MoReSe4 (P-6m2, #187), external pressure of 1.5 GPa by DFT (LDA) -> density of states N(E) averaged over approximately E_F ± 0.2 eV 0.534 states/eV per atom